At the DD-PBE0 on HSE06 geometries level, an interstitial iridium atom (Ir_i) in monoclinic hafnium dioxide (charge 0, spin 1/2, about C1 symmetry, nucleus: Hf with 7 O at 2.09 to 2.27 Å and 1 Ir at 2.55 Å, 2.55 Å from the atom with the most spin) (remark: hardly checked against measurements for such a metal; this charge is never the stable one; the isotropic part lacks core polarization) shows an A_iso(¹⁷⁷Hf) of 26.2 MHz and a ¹⁷⁷Hf dipolar HFC A_dip (A∥ = A_iso + 2A_dip) of 5.04 MHz.